First-principles data

compound	symmetry	case	method	remark	result	measured
HfPtS₆Sn	P312	two-dimensional crystal, 1 layer	HSE	-	electron affinity χ 4.69 eV	-
Ca2AuGa	P4/mmm	(110) surface, 7.6 Å film	HISS+SOC	-	WF 3.30 eV	-
TeAsCl	-	neutral Cl vacancy in a sheet, 36-atom cell	HISS	doubtful	IP 5.94 eV	-
Hf5S6Se4	C2/m	sheet, 1 layer	rVV10	-	harmonic average of the effective mass of holes over crystal directions 0.221 m₀	-
(0 1 0)-oriented ordered Cd₀.₂Hg₀.₆Zn₀.₂Se surface	Imm2	8.5 Å film	r²SCAN	-	mean NN distance 2.545 Å; film thickness t from the outermost nuclear positions 7.136 Å; shortest interatomic contact 2.405 Å	-
BiSeSn	P3m1	-	r2SCAN+rVV10	doubtful: the gap is so narrow that the bands may be crossed or inverted	theoretical Eg^dir 0.306 eV	-
Ba₅Ca	P4/mmm	V(Ba)× (next to 8 Ba), 24-atom cell	r2SCAN+SOC	-	DOS near EF (about ±0.4 eV) 1.545 states/eV per atom	-
MgMoN₂	P6₃/mmc	Ca(Mo), 1 in 8	PBEsol+DMFT	-	largest screened d-shell local moment in the paramagnetic phase 0.400 μ_B; largest instantaneous d-shell magnetic moment 1.700 μ_B	-
FeCoPtNi	R3m	(11-20) surface, 7.8 Å film	vdW-DF-C09	-	magnetic moment 1.38 μB per atom	-
alpha-O₇Si₂Y₂	-	V(O)× (site 4 of 14), 44-atom cell	HSE	-	mean outward relaxation of the nearest neighbours around the defect -0.161 Å; greatest distance moved by any host atom 0.187 Å	-
Bi₇S₁₂Sb	Pm	-	PBEsol+D3(BJ)	-	harmonic average of the effective mass of holes over crystal directions 2.987 m₀	-
RbTl3La2In2O8	C2/m	-	GGA-PBEsol	-	theoretical band gap Eg 0.76 eV	-
In3GaSe3S	-	sheet	TM	-	IP 6.04 eV	-
chalcopyrite CdGeP2	I-42d	-	HISS	-	theoretical max. energy gap near EF 2.247 eV; theoretical energy gap between occupied and unoccupied states 2.247 eV	band gap = 1.8 eV
Mg2Pb3S3Se2	R-3m	(11-20) surface, 8.0 Å film	HSE	-	E_surf 0.26 J m⁻²	-
CoPdScZn	F4̄3m	Sc(Zn)×, 32-atom cell	HSE	-	DOS near EF (about ±0.4 eV) 0.382 states/eV per atom	-
MgHgTe2	P-4m2	neutral Hg vacancy, 32-atom cell	r²SCAN	-	theoretical max. energy gap near EF 1.137 eV; theoretical energy gap between occupied and unoccupied states 0.000 eV	-
Au₂InZn₂	I4/mmm	Pb(In), 1 in 5	r²SCAN	-	lattice parameter a 3.762 Å; unit-cell parameter c 13.14 Å; average of the 8 shortest interatomic distances from the doping site 3.151 Å; volumetric strain based on volume per atom 1.229 %	-
ordered Ta₂NbMo₀.₅W₀.₅Co₂	Amm2	-	MACE-MPA-0 (machine-learned potential)	-	shear modulus (VRH average) 77.99 GPa; VRH-averaged elastic modulus E 212.2 GPa; maximum zone-centre phonon frequency ω_max of the modelled cell 240.7 1/cm; enthalpy of mixing ΔH_mix from the Fmm2 end members Ta₂NbMoCo₂ and Ta₂NbWCo₂ -0.085 meV per atom; VRH Poisson's ratio 0.360; polycrystalline P-wave velocity 5.248 km s⁻¹	-
Sc2TeSe	R-3m	-	PET-OMAD-S (machine-learned potential)	-	volume 22.0 Å³/atom	-
ordered In₀.₅Ga₀.₅As₀.₆₂₅Sb₀.₃₇₅	Amm2	Te(Sb) (site 2 of 2), 1 in 6	r²SCAN	doubtful	ΔE_sub 0.09 eV	-
NbS₃-I	P1̄	Bi(Nb) (site 1 of 2), 1 in 8	rVV10	-	DOS near EF (about ±0.4 eV) 0.174 states/eV per atom	-
Sc8C3Se3O	R-3m	neutral N interstitial, 30-atom cell, from the pure elements	BEEF-vdW	doubtful: it includes the strain energy of another functional's geometry	defect formation enthalpy ΔHf -3.11 eV	-
hexagonal Fe₃Sn	-	Cd(Fe), 1 in 18	optB88-vdW	-	DOS near EF (about ±0.4 eV) 0.740 states/eV per atom; spin polarization near EF -26.69 %; net μ_spin per cell 40.78 μ_B; maximum local spin moment 2.446 μ_B	-
AgAuTi₄	P4/mmm	V(Ti)× (next to 4 Ag and 8 Ti), 24-atom cell, from the pure elements	GGA-PBEsol	-	defect formation enthalpy ΔHf 2.69 eV	-
WAlO4	Cmmm	B substituting for O (next to 1 Al and 2 W), 6.25% B	r2SCAN+SOC	doubtful: the cell isn't fully relaxed	DOS near EF (about ±0.4 eV) 0.128 states/eV per atom	-
AuIr₂Mg₃Y₃	-	(101̄0)-oriented film, about 13 Å thick (on the ordered crystal's own axes), with Sc for the outermost Y	HSE12s	-	theoretical band gap Eg 0.00 eV	-
BaNiO₃	P6₃mc	Rh(Ni), 1 in 6	GGA-PBEsol	-	net μ_spin per cell 1 μ_B; maximum local spin moment 0.493 μ_B	-
ScZr6N8	Fm-3m	neutral N interstitial, 30-atom cell, from the pure elements	r²SCAN	-	defect formation enthalpy ΔHf 3.23 eV	-
AlAuTe₂	I4̄2d	-	GGA-PBEsol	doubtful: the gap is so narrow that the bands may be inverted	harmonic average of the effective mass of holes over crystal directions 0.073 m₀	-
4H-NbSe2	P-6m2	Bi substituting for Se (site 4 of 4), 1 in 24	HSE06+D3(BJ)	doubtful: the average over energy may be far from the value at the Fermi level itself, and can even change the other way	DOS near EF (about ±0.4 eV) 0.551 states/eV per atom	-
(112̄0)-oriented Cl₆CsHgTl surface	P312	3.4 Å film	r2SCAN+rVV10	-	theoretical Eg^dir 3.441 eV	-